{"compound": "half-monolayer (2×1) phase of O in triply coordinated sites on Mo(110)", "system": "Br atom (bonded to Hf) of intact adsorbed HfBr4, coverage 0.89 per nm²", "method": "r2SCAN+rVV10", "remark": "partly dissociated, with a bond stretched by over 18%", "bromine–hafnium bond length [Å]": 2.49, "Δz above the uppermost heavy atom of the adsorbate-free surface [Å]": 3.9}
{"compound": "α-cristobalite SiO2(101) with 4.9 single silanols per nm²", "system": "Br atom (in Br2H2HfN; bonded to Hf; one of 2 alike) of the adsorbed product of the step O-HfBr3* + NH3 → O-HfBr2(NH2)* + HBr (earlier: HfBr4 binds at O-H and loses Br as HBr), coverage 0.61 per nm²", "method": "r2SCAN+rVV10", "remark": "the product may have lower forms", "bromine–hafnium bond length [Å]": 2.49, "Δz above the uppermost heavy atom of the adsorbate-free surface [Å]": 2.9}